Calculated properties

SnGaYLa (Amm2, orthorhombic) by LDA => density of states N(E) averaged over approximately E$_{F}$ ± 0.2 eV 0.840 states/eV per atom, average v$_{F}$ 2.610 10⁵ m/s
ordered Hf$_{0.5}$Ti$_{0.5}$CoW (Imm2, orthorhombic) by TASK => density of states N(E) averaged over approximately E$_{F}$ ± 0.2 eV 1.052 states/eV per atom
TcRbF$_{6}$ (Fm-3m, cubic), +3% biaxial strain in the (110) plane by BEEF-vdW (remark: doubtful: the average over energy may be far from the value at the Fermi level itself, and can even change the other way) => density of states N(E) averaged over approximately E$_{F}$ ± 0.2 eV 2.077 states/eV per atom
RhIrY$_{2}$ (Fm-3m, cubic) by vdW-DF-cx => density of states N(E) averaged over approximately E$_{F}$ ± 0.2 eV 0.431 states/eV per atom, average v$_{F}$ 4.585 10⁵ m/s
Cu6InSn (Fm-3m) by MS2 => density of states N(E) averaged over approximately E$_{F}$ ± 0.2 eV 0.269 states/eV per atom
CdNi$_{4}$Yb (F-43m, cubic), -2% biaxial strain in the (111) plane by HSE06 => density of states N(E) averaged over approximately E$_{F}$ ± 0.2 eV 0.542 states/eV per atom, strain energy 8.150 meV atom⁻¹, average in-plane normal stress (+ tensile, − compressive) -4.896 GPa
GaNiBa (P6$_{3}$/mmc, hexagonal) by HSE06 => density of states N(E) averaged over approximately E$_{F}$ ± 0.2 eV 0.788 states/eV per atom
FeSi-type AlPd by MS-PBEl => density of states N(E) averaged over approximately E$_{F}$ ± 0.2 eV 0.262 states/eV per atom
Cu$_{4}$Hg (I4/m, tetragonal), +1% uniaxial strain along [110] by PBEsol => density of states N(E) averaged over approximately E$_{F}$ ± 0.2 eV 0.286 states/eV per atom, strain energy 0.239 meV atom⁻¹, uniaxial tensile stress (negative in compression) 0.727 GPa
Sn$_{2}$SiGe$_{3}$ (P3m1, trigonal) by PBEsol => density of states N(E) averaged over approximately E$_{F}$ ± 0.2 eV 0.064 states/eV per atom, shear modulus (VRH average) 35.15 GPa, Hill-averaged Young's modulus 87.99 GPa, elastic stiffness constant C$_{11}$ 108.1 GPa, elastic stiffness constant C$_{12}$ 36.09 GPa, elastic stiffness constant C$_{13}$ 30.65 GPa
YNi$_{2}$B$_{2}$C (yttrium nickel borocarbide) (I4/mmm, tetragonal), -2.4% biaxial strain in the (100) plane by HSE06 => density of states N(E) averaged over approximately E$_{F}$ ± 0.2 eV 0.327 states/eV per atom
CaPdZn6 (P4/mmm) by LDA => density of states N(E) averaged over approximately E$_{F}$ ± 0.2 eV 0.442 states/eV per atom